NaGaI2 [Cmcm, No. 63] was studied in r²SCAN+rVV10, where its mean atomic volume equals 32.5 Å³ per atom.
Within r²SCAN+rVV10, 4H-GaN [P63mc] is found to have a ΔHf of -0.71 eV per atom.